Relaxed structures from a DFT study of anatase TiO2 with 4 V for Ti and 1 Ti vacancy in 12 formula units; lowest arrangement found, stress-free

They can include metastable forms, forms that only their symmetry keeps from distorting, and reference structures, such as a clean host or a free molecule. Many lattices were held, and may come from another functional. Learned potentials proposed many of the starting structures, and made any amorphous part.

A crystal, started in the anatase structure (24 O, 7 Ti and 4 V atoms), loosely relaxed in PBEsol with the lattice free:
35
Lattice="7.5609 -0.0068 0.0522 1.9176 5.6684 4.6872 1.9279 -5.6237 4.6292" pbc="T T T"
O 7.556 0.02 2.019
O 3.783 0.078 2.026
V 3.782 -2.129 2.181
Ti 7.571 -1.914 2.337
V 4.075 1.807 2.395
O 5.7 1.877 2.374
V 7.738 1.841 2.482
O 1.857 1.88 2.484
O 1.938 -1.874 2.666
O 5.612 -1.906 2.745
O 3.698 1.945 4.096
O 7.581 1.851 4.161
O 7.525 -1.906 4.277
O 3.8 -1.836 4.364
V 5.489 -1.766 4.646
Ti 1.915 1.889 4.632
Ti 9.437 -5.591 4.655
Ti 5.64 -5.52 4.704
Ti 9.335 -1.911 4.676
O 9.508 -3.764 4.984
O 5.648 -3.719 5.001
O 5.677 -0.124 5.043
O 9.425 -0.003 5.055
O 9.362 3.761 5.095
O 5.729 3.797 5.232
O 5.687 -1.946 6.567
O 9.52 1.878 6.636
O 9.468 -1.933 6.652
O 5.693 1.889 6.942
Ti 5.746 -0.099 6.992
Ti 9.493 -0.041 7.03
O 3.818 -0.015 7.337
O 7.588 0.011 7.369
O 5.705 -0.111 8.962
O 9.467 0.027 8.972

A crystal, started in the anatase structure (24 O, 7 Ti and 4 V atoms), loosely relaxed in PBEsol with the lattice free:
35
Lattice="7.5396 -0.0015 -0.0372 1.8605 5.637 4.6042 1.8629 -5.6948 4.6731" pbc="T T T"
O 3.743 0.004 1.907
V 7.536 -1.634 2.195
O 7.529 0.013 2.203
Ti 3.747 -1.872 2.279
Ti 3.725 1.93 2.295
Ti 7.517 1.993 2.302
O 5.647 1.892 2.641
O 1.838 -1.886 2.724
O 5.683 -1.89 2.657
O 1.865 1.893 2.687
O 7.588 -1.97 4.267
O 3.712 -1.874 4.263
O 3.758 1.845 4.251
O 7.535 1.986 4.252
V 1.956 -2.025 4.65
Ti 5.798 -1.924 4.606
Ti 5.661 1.782 4.627
Ti 1.89 1.725 4.683
O 9.349 -0.068 4.943
O 5.615 -3.811 4.992
O 9.47 -3.666 5.003
O 5.688 -0.044 4.967
O 5.591 3.746 4.97
O 9.457 3.668 5.166
O 9.396 -1.851 6.523
O 5.617 -1.891 6.583
O 9.402 1.734 6.643
O 5.587 1.819 6.585
O 3.714 -0.073 6.966
V 5.332 -0.037 7.005
V 9.191 0.046 7.032
O 7.496 -0.063 7.117
O 9.339 -0.079 8.736
O 5.653 -0.049 8.693
Ti 7.485 -0.069 9.225

A crystal, started in the anatase structure (24 O, 7 Ti and 4 V atoms), loosely relaxed in PBEsol with the lattice free:
35
Lattice="7.5243 -0.0089 -0.0404 1.8493 5.6241 4.622 1.8626 -5.6898 4.6959" pbc="T T T"
O 5.621 0.024 0.009
O 3.636 0.008 1.985
O 7.505 -0.043 2.152
Ti 3.531 -1.84 2.336
V 7.355 -1.721 2.253
Ti 7.462 2.003 2.345
Ti 3.628 1.866 2.384
O 1.739 -1.97 2.642
O 5.623 -1.873 2.654
O 5.561 1.851 2.754
O 1.799 1.988 2.756
O 7.45 -2.009 4.206
O 3.684 -1.934 4.268
O 7.49 1.905 4.33
O 3.645 1.86 4.355
V 5.847 5.609 4.592
Ti 5.592 -1.991 4.681
Ti 9.309 -2.016 4.706
O 9.305 -0.036 4.698
Ti 5.599 1.843 4.669
V 9.328 1.614 4.754
O 5.576 3.781 4.994
O 9.286 3.898 5.004
O 5.559 -3.851 5.067
O 9.347 -3.931 5.053
O 5.628 -0.052 5.059
O 9.293 1.964 6.396
O 9.241 -1.966 6.513
O 5.597 -1.927 6.62
O 5.572 1.842 6.636
Ti 5.618 -0.024 6.998
O 3.708 -0.066 7.479
O 7.405 -0.045 7.587
V 3.838 -0.073 9.148
O 5.531 -0.066 9.134

A crystal, started in the anatase structure (24 O, 7 Ti and 4 V atoms), relaxed in PBEsol with the lattice free:
35
Lattice="7.502 -0.0103 -0.0295 1.8494 5.6412 4.6412 1.8649 -5.6807 4.6829" pbc="T T T"
Ti 0.024 -0.059 0.058
O 3.729 -0.087 1.969
O 7.541 -0.106 2.082
V 7.513 2.136 2.238
Ti 3.762 1.847 2.307
O 1.865 -1.971 2.377
V 3.491 -1.933 2.403
O 5.658 -1.943 2.548
V 7.356 -1.759 2.496
O 1.857 1.889 2.716
O 5.675 1.86 2.655
O 3.796 -1.932 4.092
O 7.485 -1.879 4.195
O 7.53 1.742 4.269
O 3.76 1.809 4.258
Ti 5.688 1.828 4.637
Ti 5.693 5.534 4.646
Ti 5.622 -1.964 4.651
Ti 1.882 1.898 4.655
O 5.614 -3.835 5.044
O 5.592 -0.065 5.034
O 5.669 3.699 5.002
O 9.345 3.704 5.062
O 9.417 -0.016 5.217
O 9.436 -3.894 5.251
O 5.608 -1.942 6.612
O 5.624 1.857 6.621
O 9.364 1.872 6.752
V 9.36 0.151 6.88
O 9.381 -1.919 6.975
Ti 5.591 -0.031 6.99
O 7.561 -0.05 7.324
O 3.691 -0.026 7.383
O 5.621 -0.088 8.916
O 9.392 0.007 8.995

A crystal, started in the anatase structure (24 O, 7 Ti and 4 V atoms), relaxed in r2SCAN+rVV10 with the lattice free:
35
Lattice="7.5071 -0.0111 -0.0297 1.8498 5.6438 4.6195 1.8665 -5.6839 4.6611" pbc="T T T"
Ti 7.525 -0.066 0.025
O 3.73 -0.092 1.972
O 7.553 -0.107 2.076
V 7.517 2.141 2.212
Ti 3.764 1.84 2.298
O 1.867 -1.985 2.359
V 3.487 -1.939 2.404
O 5.671 -1.94 2.548
V 7.371 -1.759 2.498
O 5.681 1.855 2.632
O 1.855 1.888 2.69
O 3.783 -1.937 4.09
O 7.496 -1.876 4.189
O 3.762 1.821 4.245
O 7.534 1.743 4.253
Ti 5.615 -1.966 4.635
Ti 5.696 1.83 4.615
Ti 1.879 1.913 4.628
Ti 5.7 5.532 4.623
O 5.615 -3.838 5.014
O 5.589 -0.064 5.005
O 5.676 3.699 4.977
O 9.339 3.711 5.024
O 9.441 -3.882 5.208
O 9.426 -0.024 5.176
O 5.61 -1.944 6.59
O 5.637 1.859 6.601
O 9.365 1.864 6.714
V 9.372 0.142 6.83
O 9.388 -1.921 6.947
Ti 5.604 -0.034 6.961
O 7.568 -0.059 7.281
O 3.691 -0.023 7.34
O 5.624 -0.092 8.882
O 9.396 0.013 8.964

A crystal, started in the anatase structure (24 O, 7 Ti and 4 V atoms), relaxed in LDA with the lattice free:
35
Lattice="7.4312 -0.0086 -0.0273 1.8343 5.5822 4.5953 1.8472 -5.6215 4.6377" pbc="T T T"
Ti 7.454 -0.055 0.032
O 3.698 -0.089 1.961
O 7.468 -0.085 2.062
V 7.446 2.111 2.213
O 1.835 -1.953 2.339
Ti 3.724 1.821 2.29
V 3.461 -1.917 2.389
O 5.594 -1.921 2.538
V 7.297 -1.741 2.472
O 5.625 1.843 2.624
O 1.839 1.867 2.682
O 3.74 -1.913 4.073
O 7.425 -1.858 4.16
O 7.462 1.71 4.224
O 3.726 1.796 4.225
Ti 5.562 -1.943 4.6
Ti 5.634 1.812 4.592
Ti 1.862 1.872 4.622
Ti 5.638 5.483 4.598
O 5.555 -3.797 4.991
O 5.535 -0.065 4.981
O 5.63 3.661 4.958
O 9.243 3.675 5.013
O 9.35 -3.828 5.185
O 9.339 -0.029 5.152
O 5.556 -1.923 6.553
O 5.578 1.839 6.564
O 9.27 1.854 6.676
V 9.289 0.127 6.811
O 9.296 -1.884 6.928
Ti 5.557 -0.04 6.922
O 7.489 -0.06 7.247
O 3.661 -0.026 7.304
O 5.571 -0.086 8.839
O 9.305 0.03 8.901
